- gallium niobate in I-4, ε_[110] = +2%, uniaxial: DD-RSH-CAM calculated smallest direct gap 9.413 eV
- BaScSe$_{2}$F in P4/mmm: r²SCAN volume 23.9 Å³ per atom